| crystal | space group | case | functional | valence band maximum below the vacuum level [eV] |
|---|---|---|---|---|
| K3ZnH5 | I4/mcm | (100) surface, ending in K over 2 H, from the bulk band edges | HSE06 | 4.4 |